Simulation summary

V_O–N complex near the a-HfO₂/a-InGaZn₄O₇ interface, at a depth of 1.0 Å in amorphous HfO₂ from interface 1 | r2SCAN (remark: one site in one model; one charge is only metastable; includes a wider rearrangement of the stack; the same calculation in HSE06 missed its lab check) | transition level above valence band of amorphous InGaZn4O7 (+5/+4): 1.48 eV